* molybdenum vacancy close to the a-HfO2/ML-MoS2 interface, z = 3.0 Å into the ML MoS2 from interface 1, site with 6 S nearest neighbours: HSE06+D3(BJ) (remark: one site in one model; the carrier is trapped on other atoms nearby; this method missed its lab check) one third of the trace of the 95Mo hyperfine tensor A, atom with the most spin, charge state -3 28.5 MHz